Calculated properties

According to r²SCAN with spin–orbit coupling, Ca3GaAs3 (Pnma) (remark: The undoped crystal's own electrons and holes change the coefficient by 10 μV/K or more up to 10¹⁹ per cm³ at 900 K, and the second set's often at heavier doping and lower temperature too. Those values hang on the gap, and on giving electrons and holes the same relaxation time. r2SCAN usually makes a gap too narrow. HSE06 gives these bands a gap of 0.95 eV) has an intrinsic carrier concentration ni at T = 300 K of 2e+13 per cm³. At the DFT-r2SCAN level, PtPd2NaSi2 (No. 44) shows a frequency of the uppermost Pd NQR line of 13.6 MHz, a principal EFG component Vzz at the Pt site of 9.68 ×10²¹ V/m² and an asymmetry parameter η of the Pt EFG tensor of 0.33. According to r²SCAN with spin–orbit coupling, CoLa2GeN (No. 11) has an orbital contribution to the Co magnetic moment with spins oriented along [1 0 0.42] of 0.103 Bohr magnetons, an orbital contribution to the Ge magnetic moment with spins oriented along [1 0 0.42] of -0.002 Bohr magnetons, an orbital contribution to the Co magnetic moment with spins oriented along [−0.37 0 1] of 0.093 Bohr magnetons and an orbital contribution to the Ge magnetic moment with spins oriented along [−0.37 0 1] of 0.004 Bohr magnetons. At the r²SCAN with spin–orbit coupling level, Sb2S3 (antimony trisulfide) (No. 2) shows a Seebeck coefficient at zero doping and 900 K with 1/τ(E) ∝ DOS(E) of -816 μV/K.